Computed values

Ba3Sm4O9 [R-3c] / r²SCANh / E_form: -3.40 eV atom⁻¹
Ba₂Ti₃Sb₄ [No. 72] / DFT-r2SCAN / E_form: -0.78 eV atom⁻¹
Tl₂MoO₆ [No. 60] / DFT-r2SCAN / E_form: -1.36 eV atom⁻¹
YTi2O5 [Pmn21] / r²SCAN+U / E_form: -3.44 eV atom⁻¹